At the HSE06 on r²SCAN geometries level, a Zn atom (bonded to 4 O; 2.63 Å from the defect) at interstitial H (charge -1; as a hydroxyl; nearest metals Zn at 2.5 Å, Zn at 2.5 Å, Zn at 2.5 Å, Zn at 2.6 Å and Zn at 3.1 Å) in amorphous In-Ga-Zn oxide (In:Ga:Zn = 1:1:4) (remark: such values missed their lab check; a learned potential made the glass; metals trap two of the electrons, and in HSE06 such forms are almost never as stable as charge +1; the sign means little, as η is near 1) shows an electric quadrupole interaction constant C_Q(⁶⁷Zn) of 20.9 MHz. At the r2SCAN level, an O atom (bonded to 1 In and 3 Zn at 1.87 to 2.26 Å) in amorphous mixed oxide of indium, gallium and zinc in the atomic proportions 1:1:2 (defect-free, melt-quenched sample 1) (remark: such values missed their lab check; a learned potential made the glass) shows a ¹⁷O quadrupole coupling C_Q (eQV_zz/h) of 1.59 MHz and an asymmetry η_Q of the quadrupole coupling tensor of 0.79. According to RPBE at r²SCAN's lattice, O-site F in sinoite (Si2N2O) (charge -1, C1 symmetry, atom: the defect's F, with 1 Si as neighbours) has an Einstein wavenumber ν̃_E in the stiffest direction with the remaining atoms held fixed of 439 cm^-1. According to scalar-relativistic MP2, an isolated pair of neutral O and Mn atoms (lowest electronic state found, relative to the separate atoms) (remark: not checked against measurements) has an E_int at R = 0.4 Å of 832.3 eV, an E_int at R = 0.45 Å of 597.2 eV, an E_int at R = 0.5 Å of 422.8 eV, an E_int at R = 0.6 Å of 214.0 eV, an E_int at R = 0.7 Å of 112.7 eV and an E_int at R = 0.8 Å of 61.78 eV. At the r²SCAN with semicore states level, a Zn atom (bonded to 4 O at 1.90 to 2.17 Å) in low-density a-InGaZnO4 model with ρ = 4.75 g·cm⁻³ (defect-free, melt-quenched sample 8) (remark: such values missed their lab check; a learned potential made the glass) shows an electric quadrupole interaction constant C_Q(⁶⁷Zn) of 35.7 MHz. According to rev-vdW-DF2, BH3 adsorbed on Co(0001) (remark: this method missed its lab check) has an adsorption energy (negative values indicate binding) of -2.33 eV. According to optB88-vdW//rev-vdW-DF2, HI adsorbed on Ru(0001) precovered with 7.9 Cl per nm² (1.02 nm² cell) (remark: the same calculation in rev-vdW-DF2 missed its lab check on clean surfaces; an adsorbed state may be short-lived; it binds differently on the clean surface) has an adsorption energy difference from the bare surface (positive if weaker) of 0.52 eV. At the RPBE level, a single Ir adatom at an A step (with a square microfacet), with Cu in every second site of its edge, of Ir(111) (remark: the same calculation in r2SCAN+rVV10 missed its lab check on barriers; the added element's arrangement is assumed) shows a migration barrier on the upper terrace, by hopping of 0.555 eV, a hop barrier for an adatom attached at the step's foot, moving along the step of 1.289 eV, a descent saddle-point energy for the hop mechanism, relative to the upper-edge adsorption site of 1.092 eV, an E_ES (hopping), descent saddle relative to terrace saddle of 0.414 eV, a push-out barrier for step descent, from the upper edge of 0.395 eV and an additional step-edge barrier for exchange descent, taken as descent saddle energy minus terrace saddle energy of -0.283 eV. At the B2GP-PLYP-D3(BJ)//ωB97X-D3(BJ) level, gaseous Ir(OH)2 (name: dihydroxoiridium) (remark: not checked against measurements; a ground state's spin is unsure; spin-contaminated) shows a vertical ionisation energy (VIE) of 9.03 eV. According to r2SCAN, an O atom (of a hydroxyl; neighbours Ga at 1.91 Å (which has 5 O), In at 2.23 Å (6 O), Zn at 2.24 Å (6 O); H at 0.994 Å; 0.99 Å from the defect) at interstitial H (charge +1; as a hydroxyl; nearest metals Ga at 2.3 Å, Zn at 2.5 Å, In at 2.6 Å, In at 2.9 Å and Ga at 2.9 Å) in amorphous mixed oxide of indium, gallium and zinc in the atomic proportions 1:3:6 (remark: not checked against measurements; a learned potential made the glass; without the cell's charged background, about 0.2 eV higher per unit of positive charge; with the core hole its sign may differ) has an O 1s XPS binding energy shift (initial-state approximation) referenced to the mean of all O sites in the defect-free film of 0.50 eV and a defect-induced initial-state shift in the O 1s binding energy of the same atom of 1.01 eV. At the dielectric-dependent range-separated hybrid r²SCAN level, B substitutional at the S site of freestanding single-layer 1T-SnS2 (remark: the same atoms are lower as another defect; one charge is never the lowest in HSE06 (negative U); such values missed their lab check) shows a donor level (+/0) above E_v of 2.65 eV, a donor level (+/0) below E_c of 0.93 eV, a (+1/0) charge transition level relative to the vacuum level of -5.37 eV, an acceptor level (0/-) above E_v of 1.50 eV, an acceptor level (0/-) below E_c of 2.08 eV and a (0/-1) charge transition level relative to the vacuum level of -6.52 eV. At the r²SCAN+rVV10 level, the band of the O-H stretch of hydrogen-bonded OH bonded to Si (5 modes per cell) on α-quartz SiO2(10-10) with 7.6 vicinal silanols per nm² (cell area 1.3 nm²) shows an average length of the bonds undergoing the stretching vibration of 0.981 Å, a Cartesian force constant of the bonded pair projected onto the bond axis of 40.4 eV/Å² and a H···O H-bond distance of 1.74 Å.